{"formula": "second intermediate in the aqueous cleavage of the Si-Si bond of Si(SiH3)(OH)2-SiH3 (a cluster model of silicon) by HF2⁻", "case": "3 further explicit waters, etchant at 1 mol/L, associative path; at this point: with the bond broken and a new group on the center", "xc": "ωB97M-V/SMD//B3LYP-D4", "IAO charge on the central Si atom [e]": 1.57, "leaving Si atom charge (IAO) [e]": -0.26, "WBI(Si–F, new bond)": 0.60}